Computed values

When Ce₂O(CN₂)₂ (space group C2/c, monoclinic) is calculated with DFT-r2SCAN, the me* at 6° from the ab-plane normal is 11 mₑ and the electron effective mass me* along the b direction is 39 mₑ.